Simulation summary

Within r²SCAN, Y3Mg3PtAl2 in #189 is found to have an interband ε2 (3 eV) of 7.8 and an interband ε2 (5 eV) of 7.8.